| Compound | Symmetry | Case | Theory | Total mass-weighted distortion ΔQ (0/-1) [amu^½ Å] | Maximum ionic displacement between the 0 and -1 charge states [angstrom] |
|---|---|---|---|---|---|
| wurtzite AlN | P63mc, #186 | Zn dopant on an Al site, overall spin moment 1 μB when the defect charge is 0, 0 μB when it is -1 | HISS | 2.06 | 0.23 |